Calculated properties

r2SCAN+rVV10 gives monoclinic BaGeS3 (space group P21/c) an elastic constant (C44) of 14.6 GPa, an elastic constant (C55) of 12.4 GPa, an elastic constant (C66) of 15.1 GPa, an elastic constant (C15) of -10.4 GPa, an elastic constant (C25) of 2.4 GPa and an elastic constant (C35) of 8.5 GPa.
DFT (r2SCAN) gives half-Heusler SnNiHf (space group F-43m) an elastic constant (C11) of 265 GPa, an elastic constant (C12) of 75.1 GPa and an elastic constant (C44) of 81.2 GPa.
DFT (r2SCAN) predicts that monoclinic WAs2 (space group C2/m) has an elastic constant (C44) of 99.3 GPa, an elastic constant (C55) of 94.3 GPa, an elastic constant (C66) of 94.8 GPa, an elastic constant (C15) of -14.7 GPa, an elastic constant (C25) of 0.7 GPa and an elastic constant (C35) of 16.3 GPa.
r2SCAN+U gives monoclinic VMn2O5 (space group C2/c) an elastic constant (C44) of 49.3 GPa, an elastic constant (C55) of 63.0 GPa, an elastic constant (C66) of 58.9 GPa, an elastic constant (C15) of 2.0 GPa, an elastic constant (C25) of 5.1 GPa and an elastic constant (C35) of -5.7 GPa.
DFT (r2SCAN) predicts that La2Mg4IrAg (space group Amm2) has an elastic constant (C11) of 72.8 GPa, an elastic constant (C12) of 55.7 GPa, an elastic constant (C13) of 30.2 GPa, an elastic constant (C22) of 66.9 GPa, an elastic constant (C23) of 49.1 GPa and an elastic constant (C33) of 99.5 GPa.
r2SCAN+rVV10 predicts that monoclinic Sc3LaTe6 (space group P21/m) has an elastic constant (C11) of 84.7 GPa, an elastic constant (C12) of 29.2 GPa, an elastic constant (C13) of 42.2 GPa, an elastic constant (C22) of 88.6 GPa, an elastic constant (C23) of 40.5 GPa and an elastic constant (C33) of 93.7 GPa.
r2SCAN+rVV10 predicts that triclinic C14H12N2O4Pb (space group P-1) has an elastic constant (C45) of -0.1 GPa, an elastic constant (C46) of -0.1 GPa and an elastic constant (C56) of -0.5 GPa.
DFT (r2SCAN) gives SrPd3Pt2 (space group P6/mmm) an elastic constant (C11) of 182 GPa, an elastic constant (C12) of 95.5 GPa, an elastic constant (C13) of 108 GPa, an elastic constant (C33) of 288 GPa and an elastic constant (C44) of 63.2 GPa.